Calculated properties

vitreous Y2Si2O7, reaction Si-O + NH3 → Si-NH2 + H-O of one molecule with one Si-O bond, at one 1.61 Å bond of the attacked SiO4 unit, selected for low transition-state energy, the leaving O bound to 1 Si and 2 Y at 88° and 141° from the bond; r²SCAN on r²SCAN+rVV10 geometries (remark: not checked against measurements; a learned potential made the glass; other bonds change too; the search is unsure in glasses with a metal); relative energy ΔE of the reactant complex (free gas + empty glass = 0): -0.50 eV